Formula  Space group  Case  Method  Remark  Result
Ti4Co7Ge6  Im-3m  Ga substituting for Co (6-fold site), 1 in 14  DFT-LDA  -  density of states within about 0.4 eV of the Fermi level 0.914 states/eV per atom
Ag4 Al1  I4/m, No. 87  (110) facet, 13.5-Å-thick slab  DFT (PBEsol)  -  work function 4.21 eV
ZnAl2O4 spinel  Fd-3m  As substituting for Al, 1 in 16  r2SCAN meta-GGA  -  substitution energy 7.50 eV
HfRh4Zn2Si  P4/mmm  Al substituting for Si, 1 in 4  MACE-MPA-0 (machine-learned potential)  -  substitution energy -0.58 eV
Co4 Cu1 Pt5  P4/mmm, No. 123  (110) facet, 7.6-Å-thick slab  HSE06 hybrid DFT  doubtful: it includes the strain energy of another functional's geometry  surface energy 1.77 J/m2
rutile vanadium(IV) oxide  P4₂/mnm, No. 136  -  DFT (PBEsol)  -  density of states within about 0.4 eV of the Fermi level 0.548 states/eV per atom; spin polarisation near the Fermi level 69.06 %; largest spin moment on one atom 1.015 μB
4H-germanium  -  (101̄1) facet, 4.2-Å-thick slab passivated with hydrogen  DFT (PBEsol)  -  distance between the film's outermost nuclei other than H 3.881 Å; shortest distance between two atoms other than H 2.431 Å
Al2 Ba1 Pt2  P4/nmm, No. 129  (100) facet, 11.1-Å-thick slab  HSE06 hybrid DFT  doubtful: it includes the strain energy of another functional's geometry  surface energy 0.83 J/m2